DFT results

Within r²SCAN, rhombohedral Ca2Rh3In (R-3m) is found to have a net spin moment of 0.00 Bohr magnetons per atom.